tetragonal CoNi3 (110) surface (space group P4/mmm), 5.2-Å-thick slab
functional: PET-OMat-S (machine-learned potential)
surface energy γ: 2.51 J/m^2

orthorhombic ZrNiSi2 (001) surface (space group Cmcm), 13.4-Å-thick slab
functional: HISS
remark: doubtful: it includes the strain energy of another functional's geometry
surface energy γ: 1.66 J/m^2

tetragonal SrPdTe (110) surface (space group I41md), 4.7-Å-thick slab
functional: hybrid DFT (HSE06)
surface energy γ: 0.51 J/m^2

SrRu2Ge2 (space group Fddd), (001) surface, 9.7 Å film
functional: r2SCAN+SOC
surface energy γ: 2.14 J/m^2

orthorhombic Pt2Cu (100) surface (space group Cmcm), 5.6-Å-thick slab
functional: DFT (PBEsol)
surface energy γ: 2.19 J/m^2

monoclinic AgBO2 (100) surface (space group C2/c), 8.7-Å-thick slab
functional: DFT (r2SCAN)
surface energy γ: 0.76 J/m^2

SrYPt2P2 (space group P-3m1), (11-20) surface, 8.2 Å film
functional: HISS
remark: doubtful: it includes the strain energy of another functional's geometry
surface energy γ: 1.34 J/m^2

monoclinic IrIn (100) surface (space group C2/m), 6.5-Å-thick slab
functional: MS-PBEl
remark: doubtful: it includes the strain energy of another functional's geometry
surface energy γ: 0.94 J/m^2

orthorhombic GdPd2Si (100) surface (space group Pnma), 11.0-Å-thick slab
functional: SevenNet-0 (machine-learned potential)
surface energy γ: 1.23 J/m^2

tetragonal Ta4Nb4Mo (100) surface (space group I4/mmm), 9.8-Å-thick slab
functional: PET-OMAD-S (machine-learned potential)
surface energy γ: 2.61 J/m^2

beta-W (311) surface, 5.9-Å-thick slab
functional: HSE03
remark: doubtful: it includes the strain energy of another functional's geometry
surface energy γ: 3.97 J/m^2
experiment: W (Im-3m): mean surface energy 2.9 J/m²

Pb2HgO2Cl2 (space group C2/m), (110) surface, 3.7 Å film
functional: PET-MAD-S 1.6 (machine-learned potential)
surface energy γ: 0.26 J/m^2

orthorhombic AgSbS2 (100) surface (space group Pnma), 9.3-Å-thick slab
functional: r2SCAN+SOC
remark: doubtful: it includes the strain energy of another functional's geometry
surface energy γ: 0.37 J/m^2

cubic CoCuAl2 (110) surface (space group Fm-3m), 8.2-Å-thick slab
functional: DFT (PBEsol)
surface energy γ: 1.63 J/m^2

tetragonal Ta2WC3 (110) surface (space group I4/mmm), 8.8-Å-thick slab
functional: DFT (r2SCAN)
surface energy γ: 1.50 J/m^2

tetragonal MoIr2 (001) surface (space group I41/amd), 17.3-Å-thick slab
functional: DFT (PBEsol)
surface energy γ: 3.65 J/m^2

tetragonal YZrAs (100) surface (space group P4/nmm), 6.1-Å-thick slab
functional: AM05
remark: doubtful: it includes the strain energy of another functional's geometry
surface energy γ: 1.63 J/m^2

orthorhombic Mn6FeCo5 (001) surface (space group Immm), 5.9-Å-thick slab
functional: DFT (r2SCAN)
remark: doubtful
surface energy γ: 2.52 J/m^2

TiNiSi-type MnCoGe (001) surface, 14.0-Å-thick slab
functional: DFT (r2SCAN)
surface energy γ: 2.08 J/m^2

tetragonal URu2Si2 (100) surface (space group I4/mmm), 4.1-Å-thick slab
functional: DFT (r2SCAN)
remark: not the ground state; doubtful: this method may have relaxed the cell to another structure than the given one
surface energy γ: 2.13 J/m^2

orthorhombic Ag3SF2 (010) surface (space group Immm), 7.3-Å-thick slab
functional: r2SCAN+SOC
remark: doubtful: it includes the strain energy of another functional's geometry
surface energy γ: 0.42 J/m^2

rhombohedral SrAu3 (11-20) surface (space group R-3m), 4.7-Å-thick slab
functional: vdW-DF3-opt1
remark: doubtful: it includes the strain energy of another functional's geometry
surface energy γ: 0.87 J/m^2

Nb3W (space group R-3m), (0001) surface, 4.6 Å film
functional: DFT-LDA
remark: doubtful: it includes the strain energy of another functional's geometry
surface energy γ: 3.14 J/m^2

tetragonal Zr2Co2Al (100) surface (space group P4/mbm), 3.4-Å-thick slab
functional: PET-OMat-S (machine-learned potential)
surface energy γ: 1.73 J/m^2

hexagonal La3Rh2PtSn3 (10-10) surface (space group P-62m), 12.9-Å-thick slab
functional: SevenNet-0 (machine-learned potential)
surface energy γ: 0.80 J/m^2

Sc4PdNi2Zn (space group R-3m), (10-10) surface, 6.5 Å film
functional: HSEsol
remark: doubtful: it includes the strain energy of another functional's geometry
surface energy γ: 1.60 J/m^2

rhombohedral CdSn3Se4 (10-10) surface (space group R-3m), 4.8-Å-thick slab
functional: WC
remark: doubtful: it includes the strain energy of another functional's geometry
surface energy γ: 0.37 J/m^2

rhombohedral Co2Pt2Ni3 (11-20) surface (space group R-3m), 5.2-Å-thick slab
functional: DFT (r2SCAN)
surface energy γ: 2.10 J/m^2

monoclinic ScCuSe2 (110) surface (space group C2/m), 11.1-Å-thick slab
functional: PET-OMAD-S (machine-learned potential)
surface energy γ: 0.64 J/m^2

tetragonal Mg3PtAu2 (101) surface (space group P4/mmm), 6.0-Å-thick slab
functional: r2SCAN+SOC
remark: doubtful: it includes the strain energy of another functional's geometry
surface energy γ: 1.25 J/m^2

W6Fe7 (space group R-3m), (10-11) surface, 4.0 Å film
functional: DFT (PBEsol)
surface energy γ: 3.77 J/m^2

Ru5Ir (space group P-62m), (10-10) surface, 8.1 Å film
functional: SCAN+rVV10
remark: doubtful: it includes the strain energy of another functional's geometry
surface energy γ: 4.05 J/m^2